At the transition-state theory on PBE0-D3(BJ) on r2SCAN+rVV10 geometries level, one H2 molecule in Si42C10O64 model of amorphous silicon oxycarbide containing 9 at.% carbon and no hydrogen (remark: not checked against measurements; the glass is a bond-switching model; uncertain by an order of magnitude or more; a real film may be far more permeable) shows a median log10 gas permeability over 5 cells (mol·m⁻¹·s⁻¹·Pa⁻¹, dilute limit, 25 °C) of -16.2, a median log10 gas permeability over 5 cells (mol·m⁻¹·s⁻¹·Pa⁻¹, dilute limit, 200 °C) of -15.0, a median log10 gas permeability over 5 cells (mol·m⁻¹·s⁻¹·Pa⁻¹, dilute limit, 400 °C) of -14.4 and a median log10 gas permeability over 5 cells (mol·m⁻¹·s⁻¹·Pa⁻¹, dilute limit, 900 °C) of -13.7.
According to transition-state theory on r2SCAN+rVV10, one Ar atom in organosilicate glass (SiCOH) with 25% of its bridges as Si-CH2-Si (Si32C16O48H32 model) (bottleneck in one cell, ring of 10 Si + 3 C + 7 O, center 1.68 Å from the closest atom of the pristine glass, closest contact d(Ar–H) = 2.31 Å) (remark: not checked against measurements; the glass is a bond-switching model; may hold only below about 10^5 Pa; uncertain by an order of magnitude or more; a real film may be far more permeable) has a base-10 logarithm of the gas permeability of that cell in mol/(m·s·Pa) at 25 °C in the dilute limit of -32.8.
At the transition-state theory on r2SCAN+rVV10 level, one Cl2 molecule in carbon-doped oxide (SiCOH) with two CH3 for every three Si (amorphous Si27C18O45H54 model) (diffusion bottleneck in a single cell, its center 1.84 Å from the closest atom of the guest-free glass, closest contact d(Cl–H) = 2.53 Å) (remark: not checked against measurements; the glass is a bond-switching model; for the intact gas, which may also react with the glass; a lower path may be missing; uncertain by an order of magnitude or more; a real film may be far more permeable) shows a base-10 logarithm of the gas permeability of that cell in mol/(m·s·Pa) at 200 °C in the dilute limit of -19.6 and a base-10 logarithm of the gas permeability of that cell in mol/(m·s·Pa) at 400 °C in the dilute limit of -18.3.
According to transition-state theory on r2SCAN+rVV10, one HF molecule in OSG (SiCOH) with one methyl group per three Si atoms (modeled as Si30C10O55H30) (remark: not checked against measurements; the glass is a bond-switching model; uncertain by an order of magnitude or more; a real film may be far more permeable; in some cells a lower path may be missing, or the gas only turns or shifts at the saddle) has a median log10 gas permeability over 5 cells (mol·m⁻¹·s⁻¹·Pa⁻¹, dilute limit, 200 °C) of -11.7 and a median log10 gas permeability over 5 cells (mol·m⁻¹·s⁻¹·Pa⁻¹, dilute limit, 400 °C) of -12.2.
According to transition-state theory on PBE0-D3(BJ) on r2SCAN+rVV10 geometries, one CH4 molecule in amorphous SiBCN with 8% H (modelled as Si28B24N54C8H10) (remark: not checked against measurements; the glass is a bond-switching model; for the intact gas, which may also react with the glass; uncertain by an order of magnitude or more; a real film may be far more permeable) has a median log10 gas permeability over 5 cells (mol·m⁻¹·s⁻¹·Pa⁻¹, dilute limit, 200 °C) of -35.8 and a median log10 gas permeability over 5 cells (mol·m⁻¹·s⁻¹·Pa⁻¹, dilute limit, 400 °C) of -29.8.
According to transition-state theory on r2SCAN+rVV10, one NH3 molecule in SiO2 (amorphous, densified) (remark: not checked against measurements; the glass is a bond-switching model; uncertain by an order of magnitude or more; a real film may be far more permeable; in some cells a lower path may be missing, or one of the path's saddles is unconfirmed, so the barrier may be too low) has a median log10 gas permeability over 5 cells (mol·m⁻¹·s⁻¹·Pa⁻¹, dilute limit, 200 °C) of -27.7, a median log10 gas permeability over 5 cells (mol·m⁻¹·s⁻¹·Pa⁻¹, dilute limit, 400 °C) of -24.3 and a median log10 gas permeability over 5 cells (mol·m⁻¹·s⁻¹·Pa⁻¹, dilute limit, 900 °C) of -20.7.
According to transition-state theory on r2SCAN+rVV10, one CH4 molecule in amorphous SiO2 with one OH group to six Si (modelled as Si36O75H6) (at one cell's bottleneck, in a ring of 7 Si and 7 O atoms, centred 2.1 Å from the nearest atom of the undisturbed glass, closest contact H to O 2.04 Å) (remark: not checked against measurements; the glass is a bond-switching model; counted from a lower form of the glass; a lower path may be missing; uncertain by an order of magnitude or more; a real film may be far more permeable) has a base-10 logarithm of the gas permeability of that cell in mol/(m·s·Pa) at 25 °C in the dilute limit of -46.3, a base-10 logarithm of the gas permeability of that cell in mol/(m·s·Pa) at 200 °C in the dilute limit of -34.8 and a base-10 logarithm of the gas permeability of that cell in mol/(m·s·Pa) at 400 °C in the dilute limit of -29.0.
According to transition-state theory on r2SCAN+rVV10, one Kr atom in Si46N32C26H28 model of a-SiCN:H at 21 at% H (bottleneck in one cell, ring of 6 Si + 3 C + 3 N, center 1.18 Å from the closest atom of the pristine glass, closest contact d(Kr–H) = 2.02 Å) (remark: not checked against measurements; the glass is a bond-switching model; uncertain by an order of magnitude or more; a real film may be far more permeable) has a base-10 logarithm of the gas permeability of that cell in mol/(m·s·Pa) at 25 °C in the dilute limit of -114.4, a base-10 logarithm of the gas permeability of that cell in mol/(m·s·Pa) at 200 °C in the dilute limit of -77.5 and a base-10 logarithm of the gas permeability of that cell in mol/(m·s·Pa) at 400 °C in the dilute limit of -58.9.